Calculated properties

Q: What does r²SCAN-D4/SMD//B3LYP-D4 give for the aqueous cleavage of the Y-O bond of Y(OH)2(H2O)-OSi(OH)3 (a cluster model of a silicate of Y) by HF (3 further explicit waters, etchant at 1 mol/L, a path on which the metal first binds the new group) (remark: this method missed its lab check; includes the metal's uptake of water; the metal may hold too few waters; forms with a further bridge, which can be much lower, were left out)?
A: The relative Gibbs energy of the pre-reactive complex (25 °C, separated reactants as zero) is -75.1 kJ/mol, the first transition-state free energy referenced to the reactants at infinite separation (yttrium–fluorine bond formation, 25 °C) is -54.5 kJ/mol, the ΔG of the first intermediate (bond unbroken, new non-aqua ligand on the metal) vs. separated reactants at 25 °C is -96.0 kJ/mol, the relative Gibbs energy of TS2 (2 H transfers, 25 °C, separated reactants = 0) is -76.6 kJ/mol, the second-intermediate free energy referenced to the free reactants (bond not yet broken, entering group other than water bonded to the metal, 25 °C) is -71.6 kJ/mol and the G_rel of the 3rd TS (Y-O bond-breaking step, T = 25 °C, zero at isolated reactants) is -57.9 kJ/mol.

Q: What does r²SCAN+rVV10 give for a Cl atom (in AlClHO; bonded to Al) of the adsorbed product of the step O-AlCl2* + H2O → O-AlCl(OH)* + HCl (earlier: AlCl3 monomer binds at O-H and loses Cl as HCl) on a-InGaZnO4 functionalized with OH at 6.9 groups/nm² (adsorbed at a surface density of 0.86 × 10¹⁴ per cm²) (remark: one small patch, and a learned potential made the glass; the surface is metastable, as it has a lower form; the product may have lower forms)?
A: The length of the Cl–Al bond is 2.11 angstrom and the height above the topmost non-hydrogen atom of the adsorbate-free surface is 2.6 angstrom.

Task: estimate the LDA result for anatase TiO2 with 1 Ga for Ti and 1 Cl for O in 8 formula units (lowest arrangement found, stress-free, space group P1, the ideal anatase cell's axes a ≤ b) (remark: the same calculation in PBEsol on the r2SCAN+rVV10 structure missed its lab check).
Answer: electronic dielectric constant along a 6.14, electronic dielectric constant ε_∞ along b 5.45 and ε_∞ along c 5.70

Q: What does r²SCAN+rVV10 give for an inhibitor layer of aniline (bound by aniline + OH* → C6H6N* + H2O) on amorphous Ta2O5 with 4.7 OH per 100 Å² of surface (0.8 molecules per nm² in a 1.27 nm² surface cell) (remark: one patch of a glass that a learned potential made; the slab has a lower form)?
A: The mean surface-adsorbate N-Ta bond length is 2.09 angstrom, the mean net Bader charge of the largest adsorbed fragment per molecule is -0.56 e and the change in the surface-normal dipole moment per cell compared with the uninhibited surface, positive if its positive end is on the vacuum side is -0.19 e Å.

Q: What does ωB97X-D3(BJ) give for gaseous Hf(MeCp) (name: (methylcyclopentadienyl)hafnium)?
A: The zero-point energy is 3.040 eV.

Task: estimate the DD-PBE0 on HSE06 geometries result for Hf on Si's site next to interstitial O in alpha-quartz SiO2 [P3221] (charge -1, spin 1/2, about C1 symmetry, nucleus: Hf with 5 O at 1.94 to 2.05 Å, part of the defect, 2.04 Å from the atom with the most spin).
Answer: net spin within the atom's Voronoi cell -0.025 electrons

Task: estimate the r²SCAN on HSE06 geometries result for the H_i-V_Si complex in zinc-blende SiC (3C polytype, charge -1, spin 1, about C3v symmetry, nucleus: C with 4 Si at 1.87 to 1.91 Å, 2.97 Å from the atom with the most spin, mean of 3 alike) (remark: in a test radical the isotropic part was over 25% off the all-electron value).
Answer: ¹³C Fermi contact term a 6.01 MHz and b(¹³C) (where A∥ = a + 2b) 1.47 MHz

Task: estimate the harmonic transition-state theory on optB88-vdW//rev-vdW-DF2 result for the reaction MoOCl4* + Si* → MoOCl3* + SiCl* on Si-terminated tetragonal MoSi2(112) (remark: the same calculation in rev-vdW-DF2 missed its lab check on barriers; the surface itself rearranges).
Answer: log10 of the site-normalized forward rate constant in s⁻¹ at unit coverages, 200 °C 6.0, log10 of the site-normalized forward rate constant in s⁻¹ at unit coverages, 300 °C 7.2, log10 of the site-normalized forward rate constant in s⁻¹ at unit coverages, 400 °C 8.0 and log10(k_rev/s⁻¹) at 300 °C, per site at unit coverages 1.7

Q: What does harmonic transition-state theory on RPBE//rev-vdW-DF2 give for the reaction CHOH* → CH* + OH* on Pt(111)?
A: The log10 of the rate constant of the forward reaction in s⁻¹ at 200 °C is 0.7, the log10 of the rate constant of the forward reaction in s⁻¹ at 300 °C is 2.9, the log10 of the rate constant of the forward reaction in s⁻¹ at 400 °C is 4.4 and the log10(k_rev/s⁻¹) at 300 °C, per site at unit coverages is 6.2.

Q: What does r²SCAN on r²SCAN+rVV10 geometries give for a surface Ir atom (bonded to H and 9 Ir; 0.1 Å above the adsorbate-free surface's top heavy atom) beside the adsorbed product of the step N2H4 → NHNH2* + H* (N2H4 dissociates at a bond to H) on pristine iridium (111) substrate (adsorbed at a surface density of 0.98 × 10¹⁴ per cm²) (remark: the product may have lower forms)?
A: The ground-state Bader charge of Ir is -0.02 e and the Bader charge of Ir with the core hole (hole charge included) is -0.20 e.

Q: What does r²SCAN+rVV10 give for the reaction Si-CH3 + HCl → Si-Cl + CH4 of one molecule with one Si-CH3 bond in methyl-terminated OSG (SiCOH) with Me/Si ≈ 0.33 (Si30C10O55H30 cell) (precursor complex at one representative site, r(Si–C) = 1.84 Å, first shell of attacked Si: 3 O + 1 C, of leaving C: 3 H + 1 Si, at 107°, 113° and 114° from the C–Si bond) (remark: the glass is a bond-switching model)?
A: The Si(attacked)–C(leaving) distance is 1.84 angstrom, the distance between the attacked Si and the Cl of the molecule is 6.10 angstrom, the distance d(Cl–H) between the molecule's Cl and the H being transferred is 1.29 angstrom and the separation between the departing carbon and the hydrogen being transferred is 4.48 angstrom.

Q: What does r²SCAN with HSE06 band edges give for a N_i center in α-Al2O3 (remark: a lower state may be missing; the host's gap may be too narrow)?
A: The ε(+/0) − E_v is 2.43 eV, the E_c − ε(+/0) is 5.68 eV, the ε(0/-) − E_v is 3.95 eV and the E_c − ε(0/-) is 4.16 eV.

Task: estimate the HSE06 result for N on O's site in HfSiO4 [I41/amd] (charge +2, spin 1/2, about C1 symmetry, nucleus: Hf with 8 O at 2.03 to 2.49 Å, 3.4 Å from the atom with the most spin) (remark: a lower, rearranged state exists).
Answer: net spin within the atom's Voronoi cell 0.004 electrons, p-projected spin magnetization within the atom's PAW sphere 0.001 electrons and d contribution to the site's PAW-sphere spin magnetisation 0.003 electrons

Q: What does optB88-vdW//rev-vdW-DF2 give for BH2N(CH3)2 adsorbed on Mo(111) (remark: the same calculation in rev-vdW-DF2 missed its lab check)?
A: The adsorption energy E_ads (negative = bound) is -1.78 eV and the formation energy referenced to gas-phase BH3, NH3, CH4 and H2 is -1.58 eV.

Q: What does r²SCAN+rVV10 give for polar orthorhombic (Pca21) HfO2 with La on 6.25% of the cation sites and Nb on 6.25% of the cation sites ((001) film at -2% biaxial strain, one quasi-random Hf28La2Nb2O64 cell, single domain, axis 1 the long one and 3 along the polarization as counted from fluorite) (remark: not checked against measurements)?
A: The second-order elastic constant C11 is 442 GPa, the second-order elastic constant C22 is 411 GPa, the second-order elastic constant C33 is 412 GPa, the second-order elastic constant C23 is 157 GPa, the second-order elastic constant C13 is 145 GPa and the second-order elastic constant C12 is 196 GPa.

Q: What does ωB97M-V//ωB97X-D3(BJ) give for the unimolecular decomposition of MoOCl2(g) to MoCl2(g) and O(g) (remark: not checked against measurements)?
A: The bond dissociation energy D_0 is 6.52 eV.